A Zn atom (neighbours O at 1.87, 1.90 and 1.94 Å; nearest metal Ga at 3.12 Å; 3.5 Å from the defect) at interstitial H (charge +1; as a hydroxyl; nearest metals Zn at 2.5 Å, In at 2.7 Å, Ga at 3.2 Å, Ga at 3.4 Å and Zn at 3.5 Å) in low-density amorphous InGaZnO<sub>4</sub> (5.24 g/cm³) was studied in HSE06 ΔSCF on r2SCAN geometries (remark: not checked against measurements; a learned potential made the glass; without the cell's charged background, about 0.2 eV higher per unit of positive charge), where its core-level Zn 2p binding-energy shift (relative to its element's mean in the defect-free film) equals 1.08 eV.